Crystal & Space group & Case & Functional & Remark & Result \\
\hline
Co1 Ni1 Si4 & No. 166 & - & PW91 & - & N(E) within ~0.2 eV of E$_{F}$ 0.182 states/eV per atom \\
Bi1 P3 Se2 Te4 & No. 44 & - & BLYP & - & N(E) within ~0.2 eV of E$_{F}$ 0.531 states/eV per atom \\
Nb4CN3 & Cmmm & - & BLYP & - & N(E) within ~0.2 eV of E$_{F}$ 0.413 states/eV per atom \\
C1 S2 Ti2 & No. 139 & at 2 GPa & LDA & doubtful & N(E) within ~0.2 eV of E$_{F}$ 0.285 states/eV per atom \\
rock-salt AgF & - & - & PBEsol+D3(BJ) & doubtful & N(E) within ~0.2 eV of E$_{F}$ 0.238 states/eV per atom \\
Nb1 Si2 Ti1 & No. 65 & -1.2% biaxial strain in the (001) plane & WC & - & N(E) within ~0.2 eV of E$_{F}$ 0.540 states/eV per atom \\
Ga2 Re1 & No. 194 & - & GGA-PBEsol & - & N(E) within ~0.2 eV of E$_{F}$ 0.370 states/eV per atom \\
Eu1 Li2 & No. 227 & - & r²SCAN & - & N(E) within ~0.2 eV of E$_{F}$ 0.896 states/eV per atom; DOS spin polarization near E$_{F}$ 57.75 %; largest local magnetic moment (spin contribution) 6.738 μB \\
Mo1 Re1 Se4 & No. 8 & - & rev-vdW-DF2 & - & N(E) within ~0.2 eV of E$_{F}$ 0.434 states/eV per atom \\
Sn2C3 & R3m & - & rev-vdW-DF2 & - & N(E) within ~0.2 eV of E$_{F}$ 0.156 states/eV per atom \\
EuSnN2 & P3m1 & +1.6% biaxial strain in the (0001) plane, other dimensions held & GGA-PBE & doubtful: the average over energy may be far from the value at the Fermi level itself, and can even change the other way & N(E) within ~0.2 eV of E$_{F}$ 1.137 states/eV per atom \\
Hf3In2Ga3 & P-6m2 & - & GGA-PBE & - & N(E) within ~0.2 eV of E$_{F}$ 0.563 states/eV per atom \\
Pd2 Pt1 & No. 164 & - & GGA-PBE & - & N(E) within ~0.2 eV of E$_{F}$ 2.035 states/eV per atom; mean Fermi velocity ⟨v$_{F}$⟩ 2.931 10⁵ m/s \\
Se2 Ta1 & No. 194 & - & PBE+D3(BJ) & - & N(E) within ~0.2 eV of E$_{F}$ 0.813 states/eV per atom; arithmetic mean of the Voigt and Reuss shear moduli 26.41 GPa; polycrystalline Young's modulus (Hill) 67.58 GPa; C$_{11}$ 160.9 GPa; C$_{12}$ 53.56 GPa; C$_{13}$ 9.60 GPa \\
Fe2 Lu1 Pb2 & No. 139 & - & GGA-PBEsol & - & N(E) within ~0.2 eV of E$_{F}$ 0.697 states/eV per atom; DOS spin polarization near E$_{F}$ -10.05 %; largest local magnetic moment (spin contribution) 2.429 μB \\
Pt1 S1 & - & atomically thin sheet & r2SCAN+rVV10 & - & N(E) within ~0.2 eV of E$_{F}$ 0.510 states/eV per atom \\
WNbS2Te2 & P-6m2 & - & GGA-PBE & - & N(E) within ~0.2 eV of E$_{F}$ 0.651 states/eV per atom \\
Ge1 Mo1 Si1 & No. 107 & -3% biaxial strain in the (001) plane & GGA-PBEsol & - & N(E) within ~0.2 eV of E$_{F}$ 0.172 states/eV per atom; mean Fermi velocity ⟨v$_{F}$⟩ 4.628 10⁵ m/s; strain energy per atom 38.42 meV atom⁻¹; half-trace of the in-plane stress tensor (compression negative) -15.15 GPa \\
B3 Ru2 & No. 194 & +1% biaxial strain in the (10-10) plane & LDA & - & N(E) within ~0.2 eV of E$_{F}$ 0.209 states/eV per atom; strain energy per atom 3.820 meV atom⁻¹; half-trace of the in-plane stress tensor (compression negative) 6.805 GPa \\
Se2 Ti1 & - & atomically thin sheet & r²SCAN & - & N(E) within ~0.2 eV of E$_{F}$ 0.179 states/eV per atom \\
Mg1 Sc7 & No. 187 & +2.4% biaxial strain in the (0001) plane & GGA-PBEsol & - & N(E) within ~0.2 eV of E$_{F}$ 1.884 states/eV per atom \\
N5 Ti3 V2 & No. 166 & at 20 GPa & GGA-PBEsol & doubtful & N(E) within ~0.2 eV of E$_{F}$ 0.452 states/eV per atom \\
C3 Ge1 Pb4 & No. 156 & - & r2SCAN+rVV10 & - & N(E) within ~0.2 eV of E$_{F}$ 0.268 states/eV per atom \\
Al2 Ru1 Ti1 W1 & No. 107 & - & LAK & - & N(E) within ~0.2 eV of E$_{F}$ 0.627 states/eV per atom \\
Al1 La1 Nb1 O6 Pb1 & No. 216 & +2% biaxial strain in the (111) plane & GGA-PBE & - & N(E) within ~0.2 eV of E$_{F}$ 0.518 states/eV per atom; strain energy per atom 6.087 meV atom⁻¹; half-trace of the in-plane stress tensor (compression negative) 4.321 GPa \\
As1 I1 Mo1 & No. 187 & - & LDA (VWN) & - & N(E) within ~0.2 eV of E$_{F}$ 0.934 states/eV per atom \\
Ge1 Ir1 Ru3 Si3 & No. 146 & at 4.5 GPa & GGA-PBEsol & - & N(E) within ~0.2 eV of E$_{F}$ 0.632 states/eV per atom \\
MoVP2I2 & P-6m2 & at 1.5 GPa & GGA-PBEsol & - & N(E) within ~0.2 eV of E$_{F}$ 1.559 states/eV per atom; largest local magnetic moment (spin contribution) 0.017 μB \\
Cu4SnP4 & P-43m & - & r²SCAN & - & N(E) within ~0.2 eV of E$_{F}$ 0.463 states/eV per atom \\
C3 Nb2 Ta1 & No. 8 & on the lattice of TaNb2N3 & LAK & - & N(E) within ~0.2 eV of E$_{F}$ 0.707 states/eV per atom \\
MgAgZnSb & F-43m & - & GGA-PBEsol & - & N(E) within ~0.2 eV of E$_{F}$ 0.338 states/eV per atom; mean Fermi velocity ⟨v$_{F}$⟩ 9.143 10⁵ m/s \\
C4 Nb3 Ta1 & No. 12 & at 4.5 GPa & r²SCAN & - & N(E) within ~0.2 eV of E$_{F}$ 0.342 states/eV per atom \\